LiBa4NiW2O12 in No. 12 | r2SCAN+U | weight fraction released as O2 in the first step: 0.5 %
MnSn3O8 in Cmmm | r2SCAN+rVV10 | weight fraction released as O2 in the first step: 1.8 %
Ag2CoGeO4 in No. 7 | r2SCAN+U | weight fraction released as O2 in the first step: 2.6 %
LaBi11W4Te4O42 in No. 1 | r2SCAN+U | weight fraction released as O2 in the first step: 0.6 %
Ba4Pt6O19 in No. 197 | r2SCAN meta-GGA | weight fraction released as O2 in the first step: 1.7 %
Na4IrO5 in No. 79 | r2SCAN meta-GGA | weight fraction released as O2 in the first step: 4.4 %
K2CdOsO6 in No. 225 | r2SCAN meta-GGA | weight fraction released as O2 in the first step: 3.4 %